Nickel-site platinum (site 1 of 3) in tetragonal Ni<sub>3</sub>Ca<sub>2</sub>P<sub>4</sub> (P-4m2) (1 of 12 replaced) was studied in r²SCAN, where its ΔE<sub>sub</sub> equals 0.1 eV.
Within r²SCAN, iron-site aluminum in cubic ZnPdRhFe (F-43m) (1 of 8 replaced) is found to have a ΔE<sub>sub</sub> of -1.7 eV.
Gallium-site lithium in tetragonal GaInMg<sub>14</sub> (P4/mmm) (1 of 4 replaced) was studied in optB88-vdW (remark: doubtful: it includes the strain energy of another functional's geometry), where its ΔE<sub>sub</sub> equals 0.1 eV.
Within r²SCAN, Ta substituting for La (site 1 of 2) in cubic La2O3 (Ia-3) (1 in 16) (remark: doubtful) is found to have a ΔE<sub>sub</sub> of 4.1 eV.
Ir substituting for Ti in Ti3Al (P63/mmc) (1 in 18) was studied in r2SCAN+SOC, where its ΔE<sub>sub</sub> equals -1.0 eV.
Within GGA-PBEsol, arsenic-site sulfur (site 1 of 2) in triclinic CaAsSe<sub>3</sub> (P1) (1 of 6 replaced) is found to have a ΔE<sub>sub</sub> of 0.9 eV.
Within r2SCAN+SOC, rhodium-site antimony in cubic Rh<sub>3</sub>Ti (Pm-3m) (1 of 24 replaced) is found to have a ΔE<sub>sub</sub> of -0.7 eV.
Within PET-OMat-S (machine-learned potential), zinc-site gallium in monoclinic ZnPdLa<sub>2</sub> (P2<sub>1</sub>/m) (1 of 8 replaced) is found to have a ΔE<sub>sub</sub> of -0.5 eV.
Aluminum-site nickel (14-fold site) in orthorhombic Al<sub>3</sub>PtRu<sub>2</sub> (Cmmm) (1 of 12 replaced) was studied in GAM (remark: doubtful: it includes the strain energy of another functional's geometry), where its ΔE<sub>sub</sub> equals 2.1 eV.
Titanium-site niobium (site 4 of 4) in orthorhombic Ti<sub>5</sub>Zr<sub>2</sub>HfN<sub>4</sub> (Pmm2) (1 of 15 replaced) was studied in HSE (remark: doubtful: it includes the strain energy of another functional's geometry), where its ΔE<sub>sub</sub> equals 0.5 eV.
Rhodium-site copper (site 2 of 2) in tetragonal Rh<sub>6</sub>HfSb (P4/mmm) (1 of 24 replaced) was studied in r²SCAN, where its ΔE<sub>sub</sub> equals 0.6 eV.
Within HSE, Mo substituting for Hf in Hf2ZrTiN4 (R-3m) (1 in 8) is found to have a ΔE<sub>sub</sub> of 3.0 eV.
Within TM, hafnium-site silver in NaCl-type hafnium(IV) carbide (1 of 16 replaced) (remark: doubtful: it includes the strain energy of another functional's geometry) is found to have a ΔE<sub>sub</sub> of 7.3 eV.
Within GGA-PBEsol, yttrium-site lanthanum in tetragonal Pd<sub>5</sub>YTe (P4/mmm) (1 of 4 replaced) is found to have a ΔE<sub>sub</sub> of 0.6 eV.
Cobalt-site niobium in L21 AlCo<sub>2</sub>Ta (1 of 16 replaced) was studied in PET-OMat-S (machine-learned potential), where its ΔE<sub>sub</sub> equals 2.0 eV.
Cd substituting for Au in Au2Cu (I4/mmm) (1 in 18) was studied in vdW-DF3-opt1 (remark: doubtful: it includes the strain energy of another functional's geometry), where its ΔE<sub>sub</sub> equals -0.2 eV.
Within DFT-LDA, gallium-site germanium (site 1 of 4) in orthorhombic Ga<sub>5</sub>In<sub>3</sub>P<sub>8</sub> (Fmm2) (1 of 10 replaced) (remark: doubtful: it includes the strain energy of another functional's geometry) is found to have a ΔE<sub>sub</sub> of 1.4 eV.
Within optB88-vdW, yttrium-site tantalum (13-fold site) in orthorhombic ZnCo<sub>2</sub>Y<sub>6</sub> (Immm) (1 of 24 replaced) (remark: doubtful: it includes the strain energy of another functional's geometry) is found to have a ΔE<sub>sub</sub> of 1.1 eV.
Within LAK, gallium-site antimony (site 1 of 2) in monoclinic AlGaInP<sub>3</sub> (Pm) (1 of 4 replaced) (remark: doubtful: it includes the strain energy of another functional's geometry) is found to have a ΔE<sub>sub</sub> of 3.0 eV.
Within SG4, La substituting for Lu in Lu3TlC (Pm-3m) (1 in 24) (remark: doubtful: it includes the strain energy of another functional's geometry) is found to have a ΔE<sub>sub</sub> of 1.0 eV.
Silver-site copper in rhombohedral Al<sub>7</sub>Ag<sub>2</sub>La<sub>3</sub> (R-3m) (1 of 8 replaced) was studied in r²SCAN, where its ΔE<sub>sub</sub> equals 0.0 eV.
Within r2SCAN+D3(BJ), Na substituting for Ag in AgAuGa2Se4 (I-4) (1 in 5) is found to have a ΔE<sub>sub</sub> of -1.8 eV.
Tin-site germanium in hexagonal SnAu<sub>2</sub>Ba (P6<sub>3</sub>/mmc) (1 of 8 replaced) was studied in BEEF-vdW (remark: doubtful: it includes the strain energy of another functional's geometry), where its ΔE<sub>sub</sub> equals 0.4 eV.
Within r2SCAN+SOC, carbon-site boron (site 3 of 3) in triclinic Sn<sub>3</sub>Si<sub>4</sub>C<sub>3</sub> (P1) (1 of 9 replaced) (remark: doubtful: it includes the strain energy of another functional's geometry) is found to have a ΔE<sub>sub</sub> of -0.7 eV.